First-principles data

Within DFT-HSE06, O vacancy with added N near the amorphous Al2O3/amorphous InGaZnO4 interface (1.2 Å into the amorphous Al2O3 from interface 1) (remark: one site in one model; includes a wider rearrangement of the stack; a lower state of another sort isn't counted; a lower structure may be missing; the passivant doesn't stay bonded at the defect; an unsure charge correction; not checked against measurements) is found to have an energy required to remove the N atom to a free atom, with the Fermi level at the VBM of amorphous InGaZnO4 of 5.43 eV.